Computed values

Calculations on the (111) facet of HfZrSb (P4/nmm, #129) with r2SCAN yield a surface formation energy of 1.32 J/m2.